| Compound | Symmetry | Case | Method | Remark | Result |
|---|---|---|---|---|---|
| a single Ru adatom on Cu(111) with Zn in a quarter of its top layer | - | - | PBEsol | the same calculation in r2SCAN+rVV10 missed its lab check on metal adatoms; the added element's arrangement is assumed | atomic adsorption energy with respect to the isolated atom (negative means binding) -4.234 eV |
| beta-Si₃N₄ | - | C_Si, charge 0, Cs symmetry, local vibrational mode: the 3rd highest of 3, in a phonon gap | RPBE at r2SCAN's lattice | its lab check passed, but had no case like this; may lie within the host's longitudinal optical band | ω_harm 779 1/cm |
| 2H-WSe₂ | #194 | O_Se-O_Se pair, 2H polytype, at the measured lattice, charge 0, atom: Se with 3 W at 2.52 to 2.55 Å and 1 O at 3.23 Å, 3.2 Å from the defect | r2SCAN ΔSCF | such values missed their lab check, which had only other elements | ΔEB(Se 3d) relative to the perfect crystal 0.05 eV; initial-state component of the selenium 3d XPS chemical shift, referenced to the defect-free host 0.04 eV; final-state contribution to the Se 3d core-level shift relative to the perfect crystal 0.01 eV |
| SiMe3(NHSiMe3) adsorbed on bare Si(100), with buckled dimers (p(2×2)) | - | 0.85 intact molecules per nm² | ωB97M-V//r2SCAN+rVV10 | the same calculation in r2SCAN+rVV10 missed its lab check; at best metastable, as a reacted form is lower in r2SCAN+rVV10 | adsorption energy E_ads (negative = exothermic) -1.29 eV |
| methylated amorphous SiO2 (a model of SiOCH), with 2.8 Si-CH3 and 1.4 OH per nm² | - | tris(dimethylamino)(methyl)silane adsorbed, 1.45 nm² cell, gas at 10 Pa | transition-state theory on ωB97M-V//r2SCAN+rVV10 | not checked against measurements; one patch of a glass that a learned potential made; the slab may have a lower form | lg θeq for molecular adsorption at 250 °C, with no reactions considered -6.6 |
| amorphous Ga2O3 | - | H atom (neighbours Ga at 1.55 Å (which has 4 O); nearest O at 2.52 and 2.56 Å) at an O vacancy holding one H (charge 0; as H on metal; the missing O was bonded to 3 Ga; nearest metals Ga at 1.2 Å, Ga at 1.8 Å, Ga at 2.5 Å, Ga at 3.1 Å and Ga at 3.2 Å) | LAK on r2SCAN geometries | a learned potential made the glass; this form is never the stable one in HSE06 | s-projected atomic spin population (PAW sphere) 0.004 electrons |
| SiO₂-covered Si(001) (model #3) | - | added F atom (bonded to 1 Si at 1.61 Å; 0.7 Å into the amorphous SiO2 from the interface) at a Si dangling bond (backed by three Si) with added F (charge 0; 0.1 Å into the Si from the interface) in a stack | r2SCAN ΔSCF on HSE06 geometries | atoms' shifts narrowly missed their lab check; one small model of the interface | E_VBM(Si) − ECL(F 1s), calibrated to one experimental line 685.34 eV |
| Si-terminated PtSi(011) slab with Ge substituted at one Si site 1.9 Å below the surface | - | cell edges b₀ < a₀ < c₀ | RPBE on rescaled rev-vdW-DF2 geometries | the same calculation in rev-vdW-DF2 missed its lab check on pure metals | reaction energy ΔE for host + Ge(s) → Ge-substituted host + Si(s) 0.53 eV; E_segr from a like site at 5.1 Å depth to this site (negative if exothermic) 0.03 eV |
| Rh(CH₃)Cl₂ on the Al/Rh-terminated (110) surface of RhAl | - | - | rev-vdW-DF2 | - | Bader charge on the adsorbate (net) -1.25 e; ΔΦ_ads at an area of 1.01 nm² per adsorbate 0.01 eV; top harmonic vibrational frequency of the adsorbed species 3089 1/cm |
| Ta₂Si | #140 | r2SCAN-relaxed structure | PBEsol + Boltzmann transport with a constant mean free path | the same calculation in r2SCAN missed its lab check | low-field ordinary Hall constant at 295 K for a field applied along the a direction (positive if hole-like) -1.66 ×10⁻¹⁰ m³/C; RH (ordinary, B → 0, B ∥ c, T = 295 K, negative if electron-like) -7.83 ×10⁻¹⁰ m³/C; ordinary Hall effect (OHE) coefficient averaged over orientations at 295 K (weak field, negative for electrons) -3.72 ×10⁻¹⁰ m³/C |
| low-density a-InGaZnO₄ model with ρ = 5.24 g·cm⁻³ | - | O atom (of a hydroxyl; neighbours Ga at 2.09 Å (which has 5 O), Ga at 2.10 Å (5 O), Zn at 2.15 Å (4 O); H at 0.968 Å; 0.97 Å from the defect) at interstitial H (charge +1; as a hydroxyl; nearest metals Ga at 2.4 Å, Ga at 2.5 Å, Ga at 2.5 Å, Ga at 2.6 Å and Zn at 2.8 Å), 1 eV broadening applied, energy calibrant: measured ZnO peak | r2SCAN with a full core hole | not checked against measurements; a learned potential made the glass | peak absorption cross section at the oxygen K edge (1st peak out of 3) 1.62 Mb; O K-edge XANES peak height (absolute cross section, 2nd of 3 peaks) 0.70 Mb; σ_abs at the 3rd of 3 O K-edge peaks 0.76 Mb |
| extrinsic stacking fault on (1 1 1) with displacement vector 1/6[1 1 -2] on each of two planes in fcc Al | - | - | r2SCAN | - | area-normalised excess volume 0.04 Å; minimum Al–Al separation 2.82 Å |
| Al monovacancy on I4/mmm Al₄Ca(112) with Al termination | - | unreconstructed surface, lowest-energy termination | PBEsol | the same calculation in r2SCAN missed its lab check on pure metals' adatoms; a lower path may exist | Em⊥, migration barrier perpendicular to the [1̄10] direction 1.00 eV; Q⊥ (E_f + Em) for diffusion perpendicular to [1̄10], stoichiometric crystal at 300 °C 1.79 eV |
| a-Al₂O₃ (7.2 OH/nm²) | - | hexafluoroacetylacetone (enol) adsorbed, 1.11 nm² surface unit cell, gas-phase pressure of 10 Pa | transition-state theory on r2SCAN+rVV10 | not checked against measurements; one patch of a glass that a learned potential made; the slab has a lower form | lg θeq for molecular adsorption at 250 °C, with no reactions considered -2.1 |
| 5-layer stack of MoS2 in AbA BcB CbC BaB AcA stacking | - | stacking written from the bottom layer up, anion sites capitalized | HSE06-D3(BJ) on r2SCAN+rVV10 geometries | not checked against measurements | electrostatic potential difference (vacuum above minus vacuum below) -153.6 mV; out-of-plane 2D polarization (positive upward) -1.360 pC/m |
| ScAl₇N₈ | #8 | W_Al, chemically ordered alloy, 2a site, 4 N neighbors, mean bond length 1.91 Å | DD-RSH-CAM | - | shortest W–N bond length, q = 0 2.00 Å; off-centre displacement of the W atom at charge 0 0.26 Å; shortest W–N bond length, q = -1 1.98 Å; off-centre displacement of the W atom at charge -1 0.28 Å; shortest W–N bond length, q = -2 2.04 Å; off-centre displacement of the W atom at charge -2 0.33 Å |
| nitrided SiO₂ on the (0001) and (000-1) faces of 4H-SiC | - | Si atom (bonded to 4 O at 1.59 to 1.65 Å; 3.4 Å from the defect's centre; 2.3 Å into the amorphous SiO2 from the interface at the C face (000-1) of 4H-SiC) at interstitial O (charge +1; spin moment 1 μB; 0.8 Å into the 4H-SiC from the interface at the C face (000-1) of 4H-SiC) in a stack | r2SCAN ΔSCF on HSE06 geometries | atoms' shifts narrowly missed their lab check; one small model of the interface; the mean of any spin-split line; a lower structure may be missing; the frozen core made Si's shifts 12% too large in test molecules | defect-induced shift in the Si 2p binding energy of the same atom 0.88 eV |
| Rh | Fm-3m | P on Rh's site at the 1/2⟨110⟩ 60° dislocation, Burgers vector 1/2⟨110⟩, line along ⟨110⟩, glide plane (111), one defect per 8.0 Å of line | PBEsol | - | distance between P and its closest neighboring atom in the bulk 2.61 Å; q_Löwdin(P), bulk -0.11 e |
| EtCp adsorbed on Si-terminated NiSi2(111) | - | - | RPBE//rev-vdW-DF2 | the same calculation in rev-vdW-DF2 missed its lab check | E_f (vs. CH₄(g), H₂(g)) 8.03 eV |
| gas-phase dissociative electron attachment e⁻ + Mo(NtBu)Me2 → MoMe2⁻ + NtBu | - | - | ωB97M-V//ωB97X-D3(BJ) | not checked against measurements; a ground state's spin is unsure | Eth (thermochemical, 0 K) 3.89 eV |
| monoclinic HfO2 | P21/c | C on O's site next to F on O's site, charge +2, spin 1/2, on the O site with 3 Hf at a mean 2.08 Å and the O site with 3 Hf at a mean 2.08 Å, about C1 symmetry, nucleus: Hf with 7 O at 2.03 to 2.23 Å, 3.14 Å from the atom with the most spin | r2SCAN on HSE06 geometries | the isotropic part lacks core polarization | A_iso(¹⁷⁷Hf) 28.9 MHz; ¹⁷⁷Hf dipolar HFC A_dip (A∥ = A_iso + 2A_dip) 1.89 MHz |
| Cu_Si defect 1.4 Å beneath the Si-terminated MnP-type RhSi(011) surface | - | cell edges b₀ < a₀ < c₀ | rev-vdW-DF2 | this method missed its lab check on pure metals | reaction energy ΔE for host + Cu(s) → Cu-substituted host + Si(s) 2.37 eV; E_segr from a like site at 4.2 Å depth to this site (negative if exothermic) -0.08 eV |
| pair of neutral C and Sb atoms in vacuum | - | lowest-energy electronic solution found, vs. two non-interacting atoms | scalar-relativistic CCSD(T) | not checked against measurements; the basis may hold a barely bound electron too tightly | E_int at R = 0.15 Å 10054.0 eV |
| dissociative ionization of gas-phase MgHCl by electron impact to give MgCl⁺ + H + 2e⁻ | - | - | B2GP-PLYP-D3(BJ)//ωB97X-D3(BJ) | not checked against measurements | Eth (thermochemical, 0 K) 10.58 eV |